Simulation summary

Q: What does r2SCAN+U, at 0 K, by one route give for LiMnF3 in Pnma?
A: The spontaneous polarisation is 0 μC/cm².

Task: estimate the r2SCAN+U, at 0 K, by one route result for MoO₃ in Cc, #9.
Answer: spontaneous polarisation 97.6 μC/cm²

Task: estimate the r2SCAN+U, at 0 K, by one route result for Nb₂Fe₂Pb₃BaO₁₂ in P4₂nm, #102.
Answer: spontaneous polarisation 76.1 μC/cm²